Computed values

Within PW91, RbInTi2O6 (space group I-42m) (at 4 GPa) is found to have a directional harmonic mean hole mass ⟨1/m_h*⟩⁻¹ of 1.295 m0.